Calculated properties

Compound & Space group & System & Method & Remark & EPC constant λ & Electronic mean free path at room temperature [nm] & experiment \\
\hline
Zr2TaSi6 & C222, #21 & - & DFT (r2SCAN) & - & 0.306 & 12.37 & - \\
MgZrRhCu & F-43m, #216 & - & DFT (r2SCAN) & - & 0.679 & 3.073 & - \\
Ru2PtNi & Pmm2, #25 & - & DFT (r2SCAN) & - & 0.397 & 5.660 & - \\
Mg2ScCu & F-43m, #216 & using the Mg2ScPd cell parameters & DFT (PBEsol) & - & 0.259 & 7.932 & - \\
AlNiCu2 & Pmm2, #25 & using the IrNiCu2 cell parameters & DFT (PBEsol) & - & 0.224 & 14.67 & - \\
NbGa & Cmmm, #65 & - & DFT (r2SCAN) & - & 0.524 & 7.718 & - \\
YNi3Al2 & Cmmm, #65 & using the YNi3Ga2 cell parameters & DFT (PBEsol) & - & 0.389 & 6.270 & - \\
HfZrTi2Si2 & Cm & - & DFT (r2SCAN) & - & 0.238 & 8.728 & - \\
SrPd7 & Fm-3m, #225 & using the CaPd7 cell parameters & DFT (PBEsol) & - & 0.257 & 6.078 & - \\
NiCu3 & Cmmm, #65 & - & DFT (PBEsol) & - & 0.093 & 30.11 & - \\
vanadium aluminum carbide MAX phase & P63/mmc, #194 & biaxially strained by -1.5% in the (10-10) plane & DFT (r2SCAN) & - & 0.322 & 7.484 & - \\
Ta & Im-3m & +6.75% shear strain between [110] and [001] & DFT (r2SCAN) & - & 1.219 & 2.880 & unstrained Ta (Im-3m): electron–phonon coupling constant = 0.65 (empirical value) \\
rock-salt titanium mononitride & - & - & DFT (r2SCAN) & - & 0.761 & 3.698 & - \\
HfTiC2 & Pmmn & on the lattice of HfZrC2 & DFT (PBEsol) & - & 0.325 & 9.615 & - \\
ScIr2In & Fm-3m, #225 & using the ScNi2In cell parameters & DFT (r2SCAN) & - & 0.041 & 87.18 & - \\
HfTaW & Imma, #74 & - & DFT (r2SCAN) & - & 0.464 & 3.719 & - \\
Mo3W & Pm-3n & on the lattice of Ta3W & DFT (r2SCAN) & - & 0.354 & 6.625 & - \\
YRhPt & Imma, #74 & using the LaRhPt cell parameters & DFT (PBEsol) & - & 0.623 & 2.912 & - \\
Y2AgSn & Fm-3m, #225 & - & DFT (r2SCAN) & - & 0.454 & 3.940 & - \\
TaMo5 & Cmmm, #65 & - & DFT (PBEsol) & - & 0.298 & 15.02 & - \\
MgYCu2 & Fm-3m, #225 & using the MgYAu2 cell parameters & DFT (PBEsol) & - & 1.121 & 2.650 & - \\
Y2PtCu & Amm2, #38 & - & DFT (r2SCAN) & - & 0.291 & 8.266 & - \\
PdNiSb & F-43m, #216 & - & DFT (r2SCAN) & - & 0.431 & 7.602 & - \\
ZrNbB4 & Pmmm, #47 & (1+1) SL & DFT (PBEsol) & - & 0.393 & 13.20 & - \\
BaCa & Pmmn & - & DFT (r2SCAN) & doubtful & 0.333 & 4.632 & - \\
Sc2PtCuAl4 & Amm2, #38 & - & DFT (r2SCAN) & - & 0.218 & 11.53 & - \\
YCu5 & F-43m, #216 & - & DFT (r2SCAN) & - & 0.367 & 5.825 & - \\
L12 Pd3Au & Pm-3m, #221 & - & DFT (PBEsol) & - & 0.237 & 15.99 & - \\
Li2PdSb & F-43m, #216 & - & DFT (PBEsol) & - & 0.411 & 9.261 & - \\
NbZn & P21/m & on the lattice of MoZn & DFT (PBEsol) & - & 0.440 & 5.553 & - \\
BaInZn2Ge & Imm2, #44 & - & DFT (r2SCAN) & - & 0.377 & 9.923 & - \\
AuAg & Pmma, #51 & - & DFT (r2SCAN) & - & 0.181 & 33.89 & - \\